Calculated properties

hexagonal La2O3, vacancy–hafnium defect pair (V_La–Hf_La), charge -3, spin 1/2, about C1 symmetry, nucleus: La with 7 O at 2.38 to 2.82 Å, with the most spin by hybrid DFT (HSE06) (remark: not fully relaxed; probably depends on the cell's size; the isotropic part lacks core polarization) → principal ¹³⁹La hyperfine value (smallest in size) 2.15 MHz, principal ¹³⁹La hyperfine value (middle in size) 3.37 MHz, principal ¹³⁹La hyperfine value (largest in size) 24.2 MHz